Relaxed structures from a DFT study of the reaction IrCl(CO)3* → IrCl(CO)2* + CO* on Al/Ir-terminated IrAl(110) precovered with 5.9 Cl per nm²

They can include metastable forms and reference structures, such as a clean host or a free molecule. Learned potentials proposed many of the starting structures, and made any amorphous part.

A slab (Al32Cl6Ir32), relaxed in rev-vdW-DF2 with the first 32 atoms held:
70
Lattice="10.4141 0 0 -3.4714 9.8185 0 0 0 25" pbc="T T F"
Ir 0.868 1.227 6
Al 3.471 1.227 6
Ir 6.075 1.227 6
Al 8.678 1.227 6
Al 0 3.682 6
Ir 2.603 3.682 6
Al 5.207 3.682 6
Ir 7.81 3.682 6
Ir -0.868 6.136 6
Al 1.736 6.136 6
Ir 4.339 6.136 6
Al 6.943 6.136 6
Al -1.736 8.591 6
Ir 0.868 8.591 6
Al 3.471 8.591 6
Ir 6.075 8.591 6
Al 0 0 8.126
Ir 2.603 0 8.126
Al 5.207 0 8.126
Ir 7.81 0 8.126
Ir -0.868 2.455 8.126
Al 1.736 2.455 8.126
Ir 4.339 2.455 8.126
Al 6.943 2.455 8.126
Al -1.736 4.909 8.126
Ir 0.868 4.909 8.126
Al 3.471 4.909 8.126
Ir 6.075 4.909 8.126
Ir -2.603 7.364 8.126
Al 0 7.364 8.126
Ir 2.603 7.364 8.126
Al 5.207 7.364 8.126
Ir 0.868 1.227 10.211
Al 3.463 1.228 10.232
Ir 6.068 1.233 10.19
Al 8.688 1.22 10.236
Al 5.203 3.69 10.232
Ir 7.809 3.671 10.225
Ir -0.881 6.146 10.21
Ir 4.339 6.137 10.211
Ir 0.877 8.596 10.224
Al 3.481 8.584 10.236
Al -0.018 3.69 10.263
Ir 2.57 3.705 10.254
Al 6.934 6.128 10.253
Al 1.722 6.151 10.263
Al -1.73 8.601 10.253
Ir 6.084 8.585 10.251
Ir 7.802 0.006 12.212
Ir 4.344 2.45 12.21
Ir -2.54 7.318 12.249
Ir 2.468 0.11 12.257
Ir 9.417 2.505 12.257
Ir 0.722 5.013 12.282
Ir 5.924 4.999 12.256
Ir 2.512 7.47 12.258
Al 3.418 4.964 12.45
Al 5.166 0.051 12.5
Al 1.667 2.486 12.45
Al 6.881 2.477 12.505
Al 8.597 4.905 12.579
Al -0.023 7.442 12.585
Al 10.375 0.046 12.71
Al 5.15 7.385 12.709
Cl 1.986 4.117 14.3
Cl 6.975 4.272 14.423
Cl 6.899 8.007 14.441
Cl 0.019 9.165 14.425
Cl -0.393 1.61 14.504
Cl 3.557 7.195 14.504
